First-principles data

Compound; Symmetry; System; Functional; Result
α-FeSi2; -; Mn_Si center, 1-in-16 replacement; GGA-PBEsol; "density of states within about 0.4 eV of the Fermi level 0.403 states/eV per atom; spin polarisation near the Fermi level 6.27 %; net spin moment of the cell 3.908 μB; largest spin moment on one atom 2.927 μB"
Ba4OBr6; P63mc; Y_Ba center (10-fold site), 1-in-16 replacement; HSE06 hybrid DFT; substitution energy 2.60 eV